Computed values

Sb2AsS2 (C2/m), Mo_Sb center (3-fold site), 1 in every 12 substituted by r²SCAN+rVV10 -> total spin moment per cell 3 μ_B
CaSn2O3 (Pnma), N_O center (site 2 of 2), 8.33% N-doped by vdW-DF2 -> total spin moment per cell 1 μ_B, largest on-site spin moment 0.325 μ_B
BaPb3(0001) (R-3m), 14.2 Å thick by DFT-LDA -> electron work function 3.48 eV
Sc3CoCu2 (Cmmm), W_Sc center (8-fold site), 8.33% W-doped by r2SCAN meta-GGA -> density of states within about 0.4 eV of the Fermi energy 0.635 states/eV per atom, DOS spin polarization near E_F 5.46 %, total spin moment per cell 2.054 μ_B, largest on-site spin moment 1.166 μ_B